Computed values

tungsten(IV) sulfide, neutral S-on-W antisite defect (SW) in a sheet, 36-atom supercell
functional: PBEsol
electron affinity: 4.84 eV

monoclinic Sn₂Pb₃Se₄S (Cm)
functional: PBEsol
energy of mixing from Pb3Sn2S5 and Pb3Sn2Se5 in the C2/m structure: 3.824 meV/atom

hexagonal Zr₃O (P6₃22)
functional: r2SCAN
density of states within about 0.4 eV of the Fermi level: 0.630 states/eV per atom

rhombohedral AlAuNi₂Sb₂ (R3m), Pb substituting for Sb (PbSb) (4-fold site), 1 out of 8
functional: PET-OMat-S (machine-learned potential)
substitution energy: 0.77 eV